Calculated properties

tetragonal (P42/nmc) Hf0.5Zr0.5O2 with Ca on 6.25% of the cation sites and compensating vacancies on 3.12% of the O sites, clamped to the polar phase's (001) plane at +2% biaxial strain, in its own lowest orientation, one quasi-random Hf15Zr15Ca2O62 cell | r2SCAN+rVV10 (remark: the tetragonal cell is distorted, and is tetragonal only on average) | mean bond length around Ca: 2.373 Å